Calculated properties

When B1 SrO with 2 substitutional Be on the Sr sublattice per 16-formula-unit supercell (monodomain at 0 K and constant strain, one unstressed quasi-random configuration, SG P-1, pseudocubic lattice parameters a ≤ b ≤ c) is calculated with LDA (remark: the same calculation in r2SCAN+rVV10 missed its lab check), the orientationally averaged static dielectric constant is 14.7, the a-axis static dielectric constant is 14.5, the static relative permittivity along the b axis is 14.3 and the εc(0) is 15.3.
When rock-salt MgO with 1 Ti and 2 Li on Mg sites in a 16-formula-unit supercell (minimum-energy arrangement found, unstressed, SG I4/mmm, axes of the pseudocubic cell labeled a ≤ b ≤ c, single domain, T = 0 K, fixed strain) is calculated with r2SCAN+rVV10 with PBEsol's Born charges and ε∞ (remark: this method missed its lab check; r2SCAN+rVV10 misses the rise in permittivity seen in real (Be,Mg)O films), the orientationally averaged static dielectric constant is 12.7, the a-axis static dielectric constant is 12.7, the static relative permittivity along the b axis is 12.7 and the εc(0) is 12.7.
We ran PBEsol on P-doped rutile TiO2 (4 P on Ti sites and 1 Ti vacancy per 16 formula units) (lowest in energy of the configurations sampled, zero-stress P1 structure, undistorted rutile axes a ≤ b, monodomain at 0 K with strain held fixed) (remark: the same calculation in r2SCAN+rVV10 missed its lab check; the rutile cell can't hold a distortion that may lower it; the cell is polar, so this may be a frozen ferroelectric's response; undoped rutile TiO2 comes out much too soft) and found that its orientationally averaged static dielectric constant is 34.3, its a-axis static dielectric constant is 34.9, its static relative permittivity along the b axis is 34.5 and its εc(0) is 33.6.
We ran PBEsol on monoclinic P21/c ZrO2 with 12.5% cation-site Al doping and 3.12% of O sites vacant for charge compensation (epitaxially strained to the (001) plane of the polar phase at +2% biaxial strain, in its own lowest-energy orientation, single Zr28Al4O62 SQS) (remark: not checked against measurements) and found that its εr^S (static, mean) is 20.6, its out-of-plane static dielectric constant at constant strain, long and twofold axes lying in the film plane is 22.4, its average high-frequency dielectric constant ε∞ is 5.04, its lowest principal static dielectric constant at constant strain is 17.6, its middle eigenvalue of the static dielectric tensor at fixed strain is 20.4 and its largest principal static εr at constant strain is 23.6.
We ran PBEsol on rutile-phase TiO2 doped substitutionally with 1 Pb in place of Ti and interstitially with 2 H per 16 formula units (lowest in energy of the configurations sampled, zero-stress P1 structure, undistorted rutile axes a ≤ b, monodomain at 0 K with strain held fixed) (remark: the same calculation in r2SCAN+rVV10 missed its lab check; the rutile cell can't hold a distortion that may lower it; the cell is polar, so this may be a frozen ferroelectric's response; the gap is narrow, which makes responses unsure; undoped rutile TiO2 comes out much too soft) and found that its orientationally averaged static dielectric constant is 154, its a-axis static dielectric constant is 127, its static relative permittivity along the b axis is 133 and its εc(0) is 202.
We ran LDA on perovskite CaTiO3 with 2 Ca replaced by Bi and 2 Ti by Sc in a supercell of 8 formula units (one quasi-random atomic arrangement, lattice vectors frozen at their stress-free values, symmetry P1, pseudo-cubic axes a, b, c from shortest to longest, one domain at 0 K) (remark: the same calculation in r2SCAN+rVV10 missed its lab check; the perovskite cell's tilts and polarity may come from its cation order; the cell is polar, so this may be a frozen ferroelectric's response; r2SCAN+rVV10 overestimates undoped CaTiO3's permittivity) and found that its orientationally averaged static dielectric constant is 98.8, its a-axis static dielectric constant is 97.8, its static relative permittivity along the b axis is 122 and its εc(0) is 76.4.
We ran r2SCAN+rVV10 on polar orthorhombic (Pca21) ZrO2 with Ge on 6.25% of the cation sites and Sn on 6.25% of the cation sites (stress-free, one quasi-random Zr28Ge2Sn2O64 cell) and found that its εr^S (static, mean) is 29.5, its static dielectric tensor component ε11 at fixed strain, with 1 along the long axis a is 19.6, its b-axis static k value at fixed strain is 30.5 and its εcc(0) at fixed strain, c being the polar axis is 38.3.
When P21/c HfO2 with 6.25% La on the cation sublattice, 1.56% compensating vacancies on the O sublattice and sequential dopant filling of adjacent (010) cation planes (indexed in the polar cell) (Hf30La2O63 supercell, cell shape and volume relaxed to zero stress) is calculated with r2SCAN+rVV10, the εr^S (static, mean) is 18.2, the lowest principal static dielectric constant at constant strain is 15.3, the middle eigenvalue of the static dielectric tensor at fixed strain is 19.1 and the largest principal static εr at constant strain is 20.2.
When polar orthorhombic (Pca21) ZrO2 with Y on 6.25% of the cation sites and Mo on 3.12% of the cation sites (stress-free, one quasi-random Zr29Y2MoO64 cell) is calculated with PBEsol, the εr^S (static, mean) is 27.8, the static dielectric tensor component ε11 at fixed strain, with 1 along the long axis a is 23.4, the b-axis static k value at fixed strain is 30.7 and the εcc(0) at fixed strain, c being the polar axis is 29.5.
We ran HSE06 on gallium–scandium co-doped tetragonal Hf0.5Zr0.5O2 (P42/nmc), on 3.12% and 3.12% of cation sites respectively, with 1.56% of O sites vacant as compensation (no applied stress, one SQS realization with cell contents Hf15Zr15GaScO63) (remark: the same calculation in r2SCAN+rVV10 missed its lab check; the tetragonal cell is distorted, and is tetragonal only on average) and found that its εr^S (static, mean) is 34.4, its lowest principal static dielectric constant at constant strain is 19.6, its middle eigenvalue of the static dielectric tensor at fixed strain is 36.9 and its largest principal static εr at constant strain is 46.6.
When tetragonal (P42/nmc) ZrO2:Nd with Nd at a cation-site fraction of 6.25% and compensating V_O at an O-site fraction of 1.56% (epitaxially strained to the (001) plane of the polar phase at -2% biaxial strain, in its own lowest-energy orientation, single Zr30Nd2O63 SQS) is calculated with r2SCAN (remark: the same calculation in r2SCAN+rVV10 missed its lab check), the εr^S (static, mean) is 44.1, the out-of-plane static dielectric constant at fixed strain, with the fourfold axis along the film normal is 21.5, the lowest principal static dielectric constant at constant strain is 21.5, the middle eigenvalue of the static dielectric tensor at fixed strain is 51.0 and the largest principal static εr at constant strain is 59.8.
We ran LDA on perovskite-phase SrHfO3 with 1 zinc and 2 niobium co-substituted for hafnium in every 8 formula units (minimum-energy arrangement found, unstressed, SG P-1, axes of the pseudocubic cell labeled a ≤ b ≤ c, single domain, T = 0 K, fixed strain) (remark: the same calculation in r2SCAN+rVV10 missed its lab check) and found that its orientationally averaged static dielectric constant is 36.1, its a-axis static dielectric constant is 36.3, its static relative permittivity along the b axis is 37.4 and its εc(0) is 34.7.
We ran HSE06 on tetragonal (P42/nmc) HfO2 co-doped with 12.5 at.% Y and 6.25 at.% Mo (cation basis) (no applied stress, one SQS realization with cell contents Hf26Y4Mo2O64) (remark: the same calculation in r2SCAN+rVV10 missed its lab check; the tetragonal cell is distorted, and is tetragonal only on average) and found that its εr^S (static, mean) is 29.2, its lowest principal static dielectric constant at constant strain is 22.7, its middle eigenvalue of the static dielectric tensor at fixed strain is 30.4 and its largest principal static εr at constant strain is 34.6.
When Zn,W-codoped polar orthorhombic Hf0.5Zr0.5O2 (Pca2₁) with 6.25% Zn and 6.25% W on the cation sites (no applied stress, one SQS realization with cell contents Hf14Zr14Zn2W2O64) is calculated with r2SCAN, the εr^S (static, mean) is 25.4, the static dielectric tensor component ε11 at fixed strain, with 1 along the long axis a is 21.5, the b-axis static k value at fixed strain is 27.9 and the εcc(0) at fixed strain, c being the polar axis is 26.7.
We ran LDA on tetragonal (P42/nmc) ZrO2 with Mg on 6.25% of the cation sites and W on 6.25% of the cation sites (stress-free, one quasi-random Zr28Mg2W2O64 cell) (remark: the same calculation in r2SCAN+rVV10 missed its lab check; the tetragonal cell is distorted, and is tetragonal only on average) and found that its εr^S (static, mean) is 41.6, its lowest principal static dielectric constant at constant strain is 21.6, its middle eigenvalue of the static dielectric tensor at fixed strain is 49.1 and its largest principal static εr at constant strain is 54.0.
We ran PBEsol on B1 CaO with 2 substitutional Ba on the Ca sublattice per 16-formula-unit supercell (one quasi-random cell, stress-free, space group Fmmm, pseudocubic axes a ≤ b ≤ c, single domain at 0 K and fixed strain) (remark: the same calculation in r2SCAN+rVV10 missed its lab check) and found that its orientationally averaged static dielectric constant is 25.6, its a-axis static dielectric constant is 24.2, its static relative permittivity along the b axis is 24.2 and its εc(0) is 28.5.